La2NiGa (space group Amm2, orthorhombic) was studied in OFR2, where its near-Fermi-level density of states (DOS, window half-width ≈ 0.2 eV) equals 1.018 states/eV per atom and its ⟨vF⟩ equals 2.647 10⁵ m/s. Within HSE06, ScHfPtZn (space group P4mm, tetragonal) (remark: doubtful) is found to have a near-Fermi-level density of states (DOS, window half-width ≈ 0.2 eV) of 0.328 states/eV per atom and a ⟨vF⟩ of 5.517 10⁵ m/s. Ga3AlN2As2 (space group Cm, monoclinic) was studied in PBEsol+SOC, where its near-Fermi-level density of states (DOS, window half-width ≈ 0.2 eV) equals 0.130 states/eV per atom. Within HSE06, HfTiNb8 (space group Cmmm, orthorhombic) (+4.5% biaxial strain in the (010) plane) is found to have a near-Fermi-level density of states (DOS, window half-width ≈ 0.2 eV) of 1.084 states/eV per atom. Within optB88-vdW, Ca4AuZn (space group P4/mmm, tetragonal) is found to have a near-Fermi-level density of states (DOS, window half-width ≈ 0.2 eV) of 0.904 states/eV per atom. Within r²SCAN, MgZrIrCo (space group F-43m, cubic) is found to have a near-Fermi-level density of states (DOS, window half-width ≈ 0.2 eV) of 0.264 states/eV per atom and a ⟨vF⟩ of 3.363 10⁵ m/s. Si2CGe (space group Fmm2) (-0.8% uniaxial strain along [001]) was studied in r²SCAN, where its near-Fermi-level density of states (DOS, window half-width ≈ 0.2 eV) equals 0.033 states/eV per atom, its strain energy Es equals 0.567 meV atom⁻¹ and its uniaxial tensile stress (negative in compression) equals -1.431 GPa. Within LDA, VIr2Rh (space group P4/mmm, tetragonal) (-2% biaxial strain in the (110) plane) is found to have a near-Fermi-level density of states (DOS, window half-width ≈ 0.2 eV) of 0.527 states/eV per atom, a ⟨vF⟩ of 5.063 10⁵ m/s, a strain energy Es of 26.87 meV atom⁻¹ and an average in-plane stress (tensile positive) of -16.56 GPa. Sr2AlO4 (space group I4/mmm, tetragonal) was studied in WC (remark: doubtful: the average over energy may be far from the value at the Fermi level itself, and can even change the other way), where its near-Fermi-level density of states (DOS, window half-width ≈ 0.2 eV) equals 1.045 states/eV per atom. Within r2SCAN+SOC, Zr3Ru (space group Immm) is found to have a near-Fermi-level density of states (DOS, window half-width ≈ 0.2 eV) of 0.923 states/eV per atom and a ⟨vF⟩ of 3.381 10⁵ m/s. Ca2PdPt (space group Fm-3m, cubic) was studied in HSE06, where its near-Fermi-level density of states (DOS, window half-width ≈ 0.2 eV) equals 0.232 states/eV per atom. Within rSCAN, Hf3MoN (space group Pm-3m, cubic) is found to have a near-Fermi-level density of states (DOS, window half-width ≈ 0.2 eV) of 0.488 states/eV per atom.